{"compound": "trigonal CaNa2Se2", "space_group": "P-3m1, No. 164", "system": "on the lattice of CaAg2Se2", "method": "PBEsol+D3(BJ)", "hole mass (harmonic mean over directions) [m_e]": 1.065}
{"compound": "tetragonal La2Ir3RhGe4", "space_group": "P-4m2, No. 115", "system": "at 10 GPa", "method": "PET-OMat-S (machine-learned potential)", "volume [Å³ per atom]": 17.9}